Ir deposition on an Ir(100) substrate by thermal ALD with sequential exposures to Ir(CH2CHCH2)(CO)3 and then O3, doses: 10 Pa for 2 s then 100 Pa for 10 s, with 5 s purges / a mean-field microkinetic model on rev-vdW-DF2 (worse than guessing on published processes) (remark: this model missed its lab check; the precursor already loosens a ligand as it lands; the model has no sink for the precursor's carbon, so any that stays limits growth; by-products leave only because the model's crowding weakens their binding; self-limited growth) / net Ir growth per cycle (200 °C): 4.9 atoms/nm²